Calculations on TiWN2 (P-6m2) with HSE06 yield a theoretical bandgap energy of 0.00 eV. Calculations on HfTi2Ir9 (P-3m1) with HSE06 yield a theoretical bandgap energy of 0.00 eV.